| compound | space group | case | method | remark | result |
|---|---|---|---|---|---|
| YMoO₃ | Pnma | - | DFT-PBEsol | not the ground state | net spin moment 0.15 μB per atom |
| Sc₂Rh₅CuB₂ | P4/mbm | substitutional Ga impurity at the B site (GaB), 1-in-8 replacement | DFT-PBEsol | - | energy of substitution 1.17 eV |
| HfTa₅Mo₄(1 1 0) slab | P4/mmm | 6.8 Å thick layer | r2SCAN+rVV10 | - | workfunction 4.77 eV |
| FeNi6 | R-3 | (10-11) surface, 4.1 Å film | DFT-PBEsol | - | net spin moment 1.05 μB per atom |
| Mg₅Ag₄Cu | P4/mmm | - | SG4 | - | calculated energy band gap 0.00 eV |
| ZrMo2Se4Te2 | - | neutral Te vacancy (next to 1 Mo and 2 Zr) in a sheet, 27-atom cell | DFT-PBEsol | - | thickness between the outermost atoms 3.758 Å; average outward displacement of the defect's nearest neighbors 0.152 Å; largest displacement of a host atom 0.295 Å |
| Co2Ge3O8 | C2/m | (100) surface, 4.8 Å film | DFT-HSE06 | - | average nearest-neighbor distance ⟨dNN⟩ 1.875 Å; height difference between the highest and lowest nuclei in the film 3.214 Å; minimum nearest-neighbour distance 1.868 Å |
| MgCuSb | Pnma | Pd substituting for Cu, 1 in 8 | SCAN+rVV10 | - | density of states N(E) averaged over approximately EF ± 0.4 eV 0.169 states/eV per atom |
| Cr3Si-type Ti₃Pt | - | substitutional Mo impurity at the Ti site (MoTi), 1-in-24 replacement | DFT-PBEsol | - | energy of substitution 0.12 eV |
| AgGa7 | Fm-3m | neutral C interstitial, 32-atom cell, Ga-rich | DFT (LDA) | doubtful: it includes the strain energy of another functional's geometry | formation energy 2.41 eV |
| Fe3Si4 | C2/m | (010) surface, 9.0 Å film | MS1 | - | density of states N(E) averaged over approximately EF ± 0.2 eV 0.471 states/eV per atom; spin polarization near the Fermi level -6.17 %; largest local magnetic moment (spin contribution) 2.256 Bohr magnetons |
| AgC₄N₃ | Ima2 | substitutional Pt impurity at the Ag site (PtAg), 1-in-6 replacement | OFR2 | - | total spin moment per cell 1 Bohr magnetons; largest local magnetic moment (spin contribution) 0.497 Bohr magnetons |
| CoPSe | Pbca | - | HSEsol | - | volume per atom 14.1 Å3/atom |
| RbCrSe₂ | P3̄m1 | substitutional Cl impurity at the Se site (ClSe), 1-in-18 replacement | DFT-r2SCAN | - | total spin moment per cell 28 Bohr magnetons; largest local magnetic moment (spin contribution) 3.459 Bohr magnetons |
| Rh₄Cu(1 1 0) slab | I4/m | 8.4 Å thick layer | DFT-r2SCAN | - | average nearest-neighbor distance ⟨dNN⟩ 2.547 Å; height difference between the highest and lowest nuclei in the film 7.214 Å; minimum nearest-neighbour distance 2.520 Å |
| Sr₂ZnO₃ | C2/c | - | MACE-MPA-0 (machine-learned potential) | - | G_VRH 38.62 GPa; Young's modulus (Voigt–Reuss–Hill average) 98.44 GPa; Poisson's ratio (Hill) 0.274 |